Sn5TeSe4 in I4, No. 79
functional: r²SCAN+rVV10
Pugh's ductility index (B/G): 2.94
vl: 3.06 km/s
shear wave velocity: 1.48 km/s
Debye sound velocity vD: 1.66 km/s
ΘD: 163 K
minimum lattice thermal conductivity κ_min: 0.36 W/m·K

Co3(P2O7)2 in P-1
functional: r²SCAN+U
stiffness coefficient c11: 133 GPa
stiffness coefficient c12: 42.3 GPa
stiffness coefficient c13: 31.6 GPa
stiffness coefficient c22: 78.5 GPa
stiffness coefficient c23: 29.0 GPa
stiffness coefficient c33: 105 GPa